Calculated properties

wurtzite cadmium(II) selenide (space group P6₃mc), +2.4% biaxial strain in the (0001) plane, other dimensions held by r²SCAN => harmonic average of the effective mass of holes over crystal directions 0.243 m₀, total energy per atom referenced to zero strain 10.55 meV per atom, ⟨σ∥⟩ (tension positive) 2.553 GPa; vs measured: unstrained CdSe (P63mc): hole mass = 0.6 m_e (density-of-states)
PtHfS₂Se₂, nanosheet, +0.8% biaxial strain in its plane by LDA => harmonic average of the effective mass of holes over crystal directions 0.301 m₀
tetragonal cesium tantalum oxide (Cs₃TaO₈) (space group I4̄2m), -1.5% biaxial strain in the (110) plane by r²SCAN (remark: doubtful) => harmonic average of the effective mass of holes over crystal directions 4.728 m₀
monoclinic ordered Sn₀.₇₅Si₀.₂₅O₂ (space group P2), +1% uniaxial strain along [100] by GGA-PBE (remark: doubtful) => harmonic average of the effective mass of holes over crystal directions 2.226 m₀
monoclinic lanthanum lutetium aluminum oxide (La₂LuAlO₆) (space group C2/m), -1.2% uniaxial strain along [010] by r²SCAN => harmonic average of the effective mass of holes over crystal directions 1.334 m₀, total energy per atom referenced to zero strain 1.420 meV per atom, uniaxial normal stress (compression negative) -2.792 GPa
orthorhombic ordered In₀.₅Ga₀.₅S (space group I222), on the lattice of InGaSe2 by GGA-PBEsol (remark: doubtful: the gap is so narrow that the bands may be inverted) => harmonic average of the effective mass of holes over crystal directions 0.574 m₀
Mo4Se3S5 (space group Cm), -2.4% biaxial strain in the (100) plane by PBE+D3(BJ) => harmonic average of the effective mass of holes over crystal directions 0.984 m₀, total energy per atom referenced to zero strain 18.14 meV per atom, ⟨σ∥⟩ (tension positive) -6.725 GPa
rhombohedral titanium ruthenium oxide (TiRuO₃) (space group R3c) by LAK => harmonic average of the effective mass of holes over crystal directions 1.065 m₀
Al3As2Sb (space group I-4m2) by r²SCAN => harmonic average of the effective mass of holes over crystal directions 0.241 m₀
rhombohedral Ga₂CS (space group R3m) by PBE+D3(BJ)+SOC => harmonic average of the effective mass of holes over crystal directions 0.309 m₀
orthorhombic zinc germanium dinitride by GGA-PBE => harmonic average of the effective mass of holes over crystal directions 0.443 m₀
ordered GeS₀.₅Se₀.₅, nanosheet by r²SCAN => harmonic average of the effective mass of holes over crystal directions 0.115 m₀
MnTiO3 (space group R3c), +1.5% biaxial strain in the (0001) plane by GGA-PBE (remark: doubtful) => harmonic average of the effective mass of holes over crystal directions 4.765 m₀
tetragonal barium indium niobate (space group P4/mmm), +2% biaxial strain in the (001) plane by GGA-PBEsol (remark: doubtful: the gap is so narrow that the bands may be inverted) => harmonic average of the effective mass of holes over crystal directions 0.669 m₀
trigonal magnesium cadmium zinc telluride (MgCdZnTe₃) (space group P3m1) by GGA-PBE => harmonic average of the effective mass of holes over crystal directions 0.247 m₀, G_Hill 14.93 GPa, E_VRH 39.46 GPa, elastic tensor component C11 59.41 GPa, elastic tensor component C12 26.18 GPa
monoclinic tantalum niobium oxide (TaNbO₅) (space group P2/m), -0.5% biaxial strain in the (100) plane by r²SCAN => harmonic average of the effective mass of holes over crystal directions 1.708 m₀, total energy per atom referenced to zero strain 0.776 meV per atom, ⟨σ∥⟩ (tension positive) -1.685 GPa
monoclinic HfO2 (space group P21/c), +0.5% biaxial strain in the (010) plane by GGA-PBEsol (remark: doubtful) => harmonic average of the effective mass of holes over crystal directions 2.432 m₀
InAl7N8 (space group Cm), on the lattice of GaAl7N8 by GGA-PBEsol => harmonic average of the effective mass of holes over crystal directions 1.001 m₀
BaSrZr2O6 (space group Fm-3m), at 4 GPa by GGA-PBEsol (remark: doubtful) => harmonic average of the effective mass of holes over crystal directions 1.202 m₀
orthorhombic GeTeO₄ (space group Cmmm) by LDA (VWN) => harmonic average of the effective mass of holes over crystal directions 0.564 m₀
aktashite (Hg₃Cu₆As₄S₁₂), -1% uniaxial strain along [0001] by GGA-PBEsol => harmonic average of the effective mass of holes over crystal directions 0.213 m₀, total energy per atom referenced to zero strain 0.537 meV per atom, uniaxial normal stress (compression negative) -0.854 GPa
monoclinic Si₂GeO₆ (space group C2), +1% uniaxial strain along [010] by optB88-vdW (remark: doubtful) => harmonic average of the effective mass of holes over crystal directions 3.640 m₀
platinum(IV) selenide, nanosheet, +1.2% uniaxial strain in its plane, at right angles to a shortest lattice vector by GLLB-SC => harmonic average of the effective mass of holes over crystal directions 1.441 m₀
tetragonal silicon(IV) oxide (space group I4̄m2), +1.5% biaxial strain in the (100) plane by GGA-PBEsol (remark: doubtful) => harmonic average of the effective mass of holes over crystal directions 2.671 m₀